At the PBE0-D3(BJ)//ωB97X-D3(BJ) level, the gas-phase dissociative electron attachment e⁻ + SiH2(NCO) → SiH(NCO)⁻ + H (remark: not checked against measurements) shows a thermochemical threshold energy at 0 K of 1.28 eV.
According to B2GP-PLYP-D3(BJ)//ωB97X-D3(BJ), the formation of the MoF2⁺/OH⁻ ion pair in electron collisions with free MoF2(OH) molecules (remark: not checked against measurements) has a thermochemical threshold energy at 0 K of 11.47 eV.